Computed values

Compound	Space group	experiment	Theory	K$_0$ [GPa]
tetragonal LaPd$_2$As$_2$	P4/mmm	-	DFT-PBE	93
cubic Al	Fm$\bar{3}$m	bulk modulus 70 GPa	DFT-PBE	79